First-principles data

LDA predicts that an anatase TiO2 supercell of 16 formula units with 1 Ti replaced by Zn and 2 H added interstitially (most stable of the configurations tested, unstressed, P1 space group, axes in the ideal anatase setting with a ≤ b) (remark: the same calculation in r2SCAN+rVV10 missed its lab check) has an a-axis soft-mode frequency of 246 cm⁻¹, a b-axis soft-mode frequency of 246 cm⁻¹, a c-axis soft-mode frequency of 339 cm⁻¹, a fractional soft-mode contribution to ε_ion along a of 0.14, a soft-mode fraction of the ionic dielectric constant along b of 0.22 and a proportion of the ionic dielectric response along c arising from the soft phonon of 0.49. LDA predicts that rutile TiO2 with 2 Zn for Ti and 4 Sb for Ti in 12 formula units (lowest arrangement found, stress-free, space group Cmmm, the ideal rutile cell's axes a ≤ b) (remark: the same calculation in r2SCAN+rVV10 missed its lab check; undoped rutile TiO2 comes out much too soft) has an a-axis soft-mode frequency of 224 cm⁻¹, a b-axis soft-mode frequency of 224 cm⁻¹, a c-axis soft-mode frequency of 154 cm⁻¹, a fractional soft-mode contribution to ε_ion along a of 0.17, a soft-mode fraction of the ionic dielectric constant along b of 0.17 and a proportion of the ionic dielectric response along c arising from the soft phonon of 0.33. LDA gives a (001)-oriented SrTiO3/SrHfO3 perovskite superlattice (1+3 cation planes per period, relaxed, P1c1, axes of the pseudocubic cell with a ≤ b) (remark: the same calculation in r2SCAN+rVV10 missed its lab check; the cell is polar, so this may be a frozen ferroelectric's response; omits the quantum motion that keeps real SrTiO3 non-polar) an a-axis soft-mode frequency of 152 cm⁻¹, a b-axis soft-mode frequency of 152 cm⁻¹, a c-axis soft-mode frequency of 195 cm⁻¹, a fractional soft-mode contribution to ε_ion along a of 0.07, a soft-mode fraction of the ionic dielectric constant along b of 0.07 and a proportion of the ionic dielectric response along c arising from the soft phonon of 0.38. LDA gives rutile TiO2 codoped with 1 Sc_Ti and 1 P_Ti per 16 f.u. (lowest arrangement found, stress-free, space group Fmmm, the ideal rutile cell's axes a ≤ b) (remark: the same calculation in r2SCAN+rVV10 missed its lab check; functionals disagree on whether it's polar; undoped rutile TiO2 comes out much too soft) an a-axis soft-mode frequency of 44 cm⁻¹, a b-axis soft-mode frequency of 44 cm⁻¹, a c-axis soft-mode frequency of 48 cm⁻¹, a fractional soft-mode contribution to ε_ion along a of 0.49, a soft-mode fraction of the ionic dielectric constant along b of 0.49 and a proportion of the ionic dielectric response along c arising from the soft phonon of 0.61. LDA gives rutile TiO2 codoped with 1 Be_Ti and 1 W_Ti per 16 f.u. (lowest-energy config. found, stress = 0, SG P1, ideal rutile axes, a ≤ b) (remark: the same calculation in r2SCAN+rVV10 missed its lab check; the rutile cell is partly reconstructed; the rutile cell can't hold a distortion that may lower it; the cell is polar, so this may be a frozen ferroelectric's response; undoped rutile TiO2 comes out much too soft) an a-axis soft-mode frequency of 174 cm⁻¹, a b-axis soft-mode frequency of 161 cm⁻¹, a c-axis soft-mode frequency of 85 cm⁻¹, a fractional soft-mode contribution to ε_ion along a of 0.39, a soft-mode fraction of the ionic dielectric constant along b of 0.23 and a proportion of the ionic dielectric response along c arising from the soft phonon of 0.21. LDA predicts that CaTiO3 perovskite, 1 Ca replaced by K and 1 Ti replaced by Nb, 8 formula units (space group P1, single quasi-random configuration, relaxed stress-free cell, referred to pseudocubic axes a ≤ b ≤ c) (remark: the same calculation in r2SCAN+rVV10 missed its lab check; the perovskite cell's tilts and polarity may come from its cation order; the cell is polar, so this may be a frozen ferroelectric's response) has an a-axis soft-mode frequency of 100 cm⁻¹, a b-axis soft-mode frequency of 42 cm⁻¹, a c-axis soft-mode frequency of 124 cm⁻¹, a fractional soft-mode contribution to ε_ion along a of 0.39, a soft-mode fraction of the ionic dielectric constant along b of 0.77 and a proportion of the ionic dielectric response along c arising from the soft phonon of 0.09. LDA predicts that rs-SrO (16-f.u. supercell, 4 Sr replaced with Ba) (space group P1, single quasi-random configuration, relaxed stress-free cell, referred to pseudocubic axes a ≤ b ≤ c) (remark: the same calculation in r2SCAN+rVV10 missed its lab check) has an a-axis soft-mode frequency of 74 cm⁻¹, a b-axis soft-mode frequency of 151 cm⁻¹, a c-axis soft-mode frequency of 151 cm⁻¹, a fractional soft-mode contribution to ε_ion along a of 0.15, a soft-mode fraction of the ionic dielectric constant along b of 0.22 and a proportion of the ionic dielectric response along c arising from the soft phonon of 0.39. PBEsol gives perovskite SrTiO3 with 1 Sr replaced by Pb in a supercell of 8 formula units (stress-free, space group R3, pseudocubic axes a ≤ b ≤ c) (remark: the same calculation in r2SCAN+rVV10 missed its lab check; the cell is polar, so this may be a frozen ferroelectric's response; omits the quantum motion that keeps real SrTiO3 non-polar) an a-axis soft-mode frequency of 54 cm⁻¹, a b-axis soft-mode frequency of 54 cm⁻¹, a c-axis soft-mode frequency of 54 cm⁻¹, a fractional soft-mode contribution to ε_ion along a of 0.22, a soft-mode fraction of the ionic dielectric constant along b of 0.22 and a proportion of the ionic dielectric response along c arising from the soft phonon of 0.22. PBEsol gives a periodic anatase TiO2/ZrO2 (001) heterostructure (C2/c phase, stress-free 2/1 cation-layer sequence, a ≤ b along the ideal anatase cell axes) (remark: the same calculation in r2SCAN+rVV10 missed its lab check) an a-axis soft-mode frequency of 213 cm⁻¹, a b-axis soft-mode frequency of 213 cm⁻¹, a c-axis soft-mode frequency of 155 cm⁻¹, a fractional soft-mode contribution to ε_ion along a of 0.17, a soft-mode fraction of the ionic dielectric constant along b of 0.17 and a proportion of the ionic dielectric response along c arising from the soft phonon of 0.10. LDA gives Sr-deficient perovskite SrZrO3 with 1 Sr-site vacancy and 2 Sr-site Gd per 8 f.u. (lowest-energy ordering sampled, stress-free Pm structure, pseudocubic axes labeled so that a ≤ b ≤ c) (remark: the same calculation in r2SCAN+rVV10 missed its lab check) an a-axis soft-mode frequency of 88 cm⁻¹, a b-axis soft-mode frequency of 231 cm⁻¹, a c-axis soft-mode frequency of 206 cm⁻¹, a fractional soft-mode contribution to ε_ion along a of 0.20, a soft-mode fraction of the ionic dielectric constant along b of 0.12 and a proportion of the ionic dielectric response along c arising from the soft phonon of 0.10. LDA gives perovskite BaTiO3 with 2 K for Ba and 2 Ta for Ti in 8 formula units (one quasi-random cell, stress-free, space group Cm, pseudocubic axes a ≤ b ≤ c) (remark: the same calculation in r2SCAN+rVV10 missed its lab check; the cell is polar, so this may be a frozen ferroelectric's response) an a-axis soft-mode frequency of 160 cm⁻¹, a b-axis soft-mode frequency of 160 cm⁻¹, a c-axis soft-mode frequency of 169 cm⁻¹, a fractional soft-mode contribution to ε_ion along a of 0.10, a soft-mode fraction of the ionic dielectric constant along b of 0.10 and a proportion of the ionic dielectric response along c arising from the soft phonon of 0.46. r2SCAN+rVV10 predicts that a (110) rs-MgO/rs-ZnO SL (3 and 1 cation planes in turn, stress-free, space group Pmmm, pseudocubic axes a ≤ b) (remark: this method missed its lab check) has an a-axis soft-mode frequency of 157 cm⁻¹, a b-axis soft-mode frequency of 157 cm⁻¹, a c-axis soft-mode frequency of 210 cm⁻¹, a fractional soft-mode contribution to ε_ion along a of 0.12, a soft-mode fraction of the ionic dielectric constant along b of 0.12 and a proportion of the ionic dielectric response along c arising from the soft phonon of 0.11. LDA gives perovskite-type BaTiO3 in which bismuth replaces 2 of the barium atoms and scandium replaces 2 of the titanium atoms in 8 formula units (SG Cm, 1 SQS, stress = 0, pseudocubic a ≤ b ≤ c) (remark: the same calculation in r2SCAN+rVV10 missed its lab check; the cell is polar, so this may be a frozen ferroelectric's response) an a-axis soft-mode frequency of 58 cm⁻¹, a b-axis soft-mode frequency of 58 cm⁻¹, a c-axis soft-mode frequency of 58 cm⁻¹, a fractional soft-mode contribution to ε_ion along a of 0.24, a soft-mode fraction of the ionic dielectric constant along b of 0.24 and a proportion of the ionic dielectric response along c arising from the soft phonon of 0.14. PBEsol gives Ba-doped Sr5Ti4O13 (Ruddlesden-Popper phase, 2 Sr replaced per 2 formula units) (lowest arrangement found, stress-free, space group Cc, the ideal Ruddlesden-Popper cell's axes a ≤ b) (remark: the same calculation in r2SCAN+rVV10 missed its lab check; functionals disagree on whether it's polar; the cell is polar, so this may be a frozen ferroelectric's response) an a-axis soft-mode frequency of 79 cm⁻¹, a b-axis soft-mode frequency of 79 cm⁻¹, a c-axis soft-mode frequency of 167 cm⁻¹, a fractional soft-mode contribution to ε_ion along a of 0.42, a soft-mode fraction of the ionic dielectric constant along b of 0.42 and a proportion of the ionic dielectric response along c arising from the soft phonon of 0.19.